{"compound": "α-niobium dioxide", "space_group": "I41/a", "system": "neutral niobium vacancy (site 2 of 2), calculated in a cell of 48 atoms", "method": "rVV10", "calculated gap between the highest occupied and lowest unoccupied levels [eV]": 0.000}
{"compound": "hexagonal ordered In0.5Ga0.5S", "space_group": "P63mc", "method": "PBEsol+D3(BJ)", "hole conductivity effective mass (directional harmonic mean) [m₀]": 0.321}
{"compound": "α-iron disilicide", "system": "platinum substituting for silicon, 12.5% Pt-doped", "method": "HSE06 hybrid DFT", "remark": "doubtful: the average over energy may be far from the value at the Fermi level itself, and can even change the other way", "electronic density of states near the Fermi level (within about 0.4 eV) [states/eV per atom]": 0.195}
{"compound": "(11-20)-oriented trigonal TlCdSbBr6 surface", "space_group": "P312", "system": "slab thickness = 14.3 Å", "method": "DFT-LDA", "remark": "doubtful: it includes the strain energy of another functional's geometry", "surface formation energy [J/m2]": 0.22}
{"compound": "Y3PdCu2", "space_group": "P4/mmm", "system": "(110) surface, 7.3 Å film", "method": "r2SCAN meta-GGA", "work function φ [eV]": 3.24}
{"compound": "tetragonal Ba4ZnAl", "space_group": "P4/mmm", "system": "neutral zinc vacancy, calculated in a cell of 24 atoms", "method": "HSEsol", "electronic density of states near the Fermi level (within about 0.4 eV) [states/eV per atom]": 0.867}
{"compound": "tetragonal HfTiCu3", "space_group": "P4/nmm", "system": "tantalum substituting for hafnium, site fraction 1/8", "method": "optB88-vdW", "electronic density of states near the Fermi level (within about 0.4 eV) [states/eV per atom]": 0.508}
{"compound": "orthorhombic Hf2ZrRu3Ge2Si", "space_group": "Amm2", "method": "MACE-MPA-0 (machine-learned potential)", "B0 [GPa]": 213}
{"compound": "cubic PdNi4In", "space_group": "F-43m", "system": "tin substituting for indium, site fraction 1/4", "method": "r²SCAN+rVV10", "electronic density of states near the Fermi level (within about 0.4 eV) [states/eV per atom]": 1.021}
{"compound": "Sc3Pd2", "space_group": "P4/mmm", "system": "(110) surface, 9.2 Å film", "method": "HSE06 hybrid DFT", "electronic density of states near the Fermi level (within about 0.2 eV) [states/eV per atom]": 0.653}
{"compound": "(11-20)-oriented rhombohedral La2CoAlO6 surface", "space_group": "R-3", "system": "slab thickness = 5.4 Å", "method": "HISS", "electron affinity χ [eV]": 3.69}
{"compound": "monoclinic BeCdZn2S4", "space_group": "Cm", "method": "DFT-LDA", "calculated largest gap near EF [eV]": 1.809, "calculated gap between the highest occupied and lowest unoccupied levels [eV]": 1.809}